With r²SCAN+rVV10//rev-vdW-DF2, we obtain for the reaction Rh(chd)* → Rh(cyclo[CH2CHCHCHCHCH])* + H* on Rh(111) (chd: 1,3-cyclohexadiene) (remark: the same calculation in rev-vdW-DF2 missed its lab check; the slab's lower magnetic state isn't used) a transition-state energy relative to the adsorbed reactant of 0.51 eV. Calculations on the protolytic elimination of HCl from CoCl<sub>2</sub> + N<sub>2</sub>H<sub>4</sub> to form Co(NH<sub>2</sub>NH)Cl in the gas phase with collision-limit rate theory on CCSD(T)//ωB97X-D3(BJ) (remark: the same calculation in ωB97M-V missed its lab check on rates; no saddle was found, and the real rate may be far lower; the pair may be trapped as a complex) yield a log10 of an upper limit on the rate constant (cm³ molecule⁻¹ s⁻¹) at 100 °C in the high-pressure limit of -17.6, a log10 of an upper limit on the rate constant (cm³ molecule⁻¹ s⁻¹) at 200 °C in the high-pressure limit of -15.6, a log10 of an upper limit on the rate constant (cm³ molecule⁻¹ s⁻¹) at 300 °C in the high-pressure limit of -14.4 and a log10 of an upper limit on the rate constant (cm³ molecule⁻¹ s⁻¹) at 400 °C in the high-pressure limit of -13.5.